Task: estimate the HISS result for V_O with added H near the a-Al2O3/a-SiO2 interface (2.1 Å from interface 1 on the amorphous Al2O3 side) (remark: one site in one model; a metastable level in HSE06; the passivant doesn't stay bonded at the defect; an unsure charge correction; its depth differs with its charge; the same calculation in HSE06 missed its lab check).
Answer: +3/+2 CTL referenced to the VBM of amorphous Al2O3 4.36 eV